DFT results

Formula, System, Functional, Remark, Isotropic part of the ¹⁷O hyperfine tensor [MHz], Anisotropic part b of the ¹⁷O hyperfine interaction (A∥ = a_iso + 2b) [MHz]
monoclinic Ga2O3, "Fe–Zn defect pair (Fe_{Ga}–Zn_{Ga}), charge +1, spin 3/2, on the Ga site with 4 O at a mean 1.84 Å and the Ga site with 6 O at a mean 2.00 Å, about C1 symmetry, nucleus: O with 1 Fe at 1.72 Å, 1 Zn at 2.07 Å and 1 Ga at 2.10 Å, 1.72 Å from the atom with the most spin", r²SCAN on HSE06 geometries, the ground state is unsure; in a test radical the isotropic part was over 25% off the all-electron value, -15.5, 11.5